Simulation summary

- Zr3C [R-3m], dilute limit of Ca doping: r2SCAN Ca dissolution enthalpy under solute-saturated conditions 0.78 eV, relaxation volume of the Ca solute 9.4 Å³